SevenNet-l3i5 (machine-learned potential) predicts that AlLa3O (space group Pm-3m) has a formation energy from the elements of -1.36 eV/atom.
GGA-PBEsol gives VNb6 (space group C2/m) a density of states within about 0.2 eV of the Fermi energy of 1.544 states/eV per atom, a Voigt–Reuss–Hill shear modulus of 26.79 GPa, a Hill-averaged Young's modulus of 76.60 GPa, a VRH Poisson's ratio of 0.430, a longitudinal sound speed in the polycrystalline material of 5.048 km/s and a transverse elastic wave velocity in the polycrystal of 1.771 km/s.
HSE gives Ga2Au2SeS3 (space group Cm) (remark: without LO-TO splitting) an ω_max(Γ) of 372 cm-1.
HSE predicts that AlZrSc (space group P4/nmm) has a formation energy from the elements of -0.34 eV/atom.